Formula	Symmetry	System	Method	Remark	Result
AgRbK₂Cl₄	P2/m, no. 10	-	PET-MAD-S 1.6 (machine-learned potential)	-	enthalpy of formation -1.81 eV per atom
Ca₃Mg	Cmcm, no. 63	+0.75% axial strain in the [001] direction	r2SCAN	-	maximum first-shell Ca–neighbour separation r_max 4.298 Å; average Poisson strain -0.309 %
BaAgBi	P6₃/mmc, no. 194	+3% (112̄0) biaxial strain, out-of-plane dimension fixed	PBE0	doubtful: the k-points may have missed a band edge, or a crossing of bands	computed bandgap 0.76 eV
Sn₂ZnN	P6₃/mmc, no. 194	-	PBEsol	-	modulus of rigidity (Hill average) 22.18 GPa; Hill-averaged Young's modulus 59.89 GPa; single-crystal elastic constant C11 98.90 GPa; single-crystal elastic constant C12 63.69 GPa; single-crystal elastic constant C13 50.25 GPa; single-crystal elastic constant C33 81.59 GPa
Pd₉NiAg₂	P4/mmm, no. 123	-	PBEsol+SOC	doubtful: the k-mesh, or the interpolation on it, may be too coarse	maximum local spin moment 0.794 μ_B
rock salt gallium monotelluride	-	-0.75% axial strain in the [001] direction	LDA	-	electronic density of states near the Fermi level (within about 0.2 eV) 0.376 states/eV per atom; ⟨vF⟩ 12.01 10⁵ m/s; strain-induced change in total energy 0.283 meV per atom; σ_uniaxial (tensile > 0) -0.605 GPa
LuSiO	R-3m	+3.38% shear strain between [11-20] and [1-100]	PBEsol	-	computed direct band gap 1.032 eV
Ta₂CrSi₂C₅	P3m1, no. 156	-	r2SCAN	doubtful: it includes the strain energy of another functional's geometry	enthalpy of formation 0.01 eV per atom
TiNiAgAl	F4̄3m, no. 216	-	HSE06	-	volume per atom 14.4 Å³/atom
CrGa₃	I4/mmm, no. 139	-	PET-OMat-S (machine-learned potential)	not the ground state	single-crystal elastic constant C44 23.61 GPa; ν_VRH 0.322; longitudinal sound velocity vl (polycrystalline) 4.060 km s⁻¹; transverse acoustic velocity vT in polycrystalline form 2.079 km s⁻¹; Debye temperature ΘD from the average sound velocity 278.8 K
YPt₄Ag	F4̄3m, no. 216	-	HSE06	-	computed bandgap 0.00 eV
TaMoRu2Ni2Si6	Cm	+1% uniaxial strain along [001]	BEEF-vdW	-	volume per atom 15.2 Å³/atom
Sc3O	P6322	-	WC	-	electronic density of states near the Fermi level (within about 0.2 eV) 1.435 states/eV per atom
MgNiSn2O6	R3	spins alternating (10-10) planes	HSE06	-	computed bandgap 3.72 eV
SrCaNi₂O₄	I4/mmm, no. 139	-	HSE06	-	maximum local spin moment 0.001 μ_B
CsMgIrCl₆	P312, no. 149	-	r2SCAN	doubtful	me* 5.09 m_e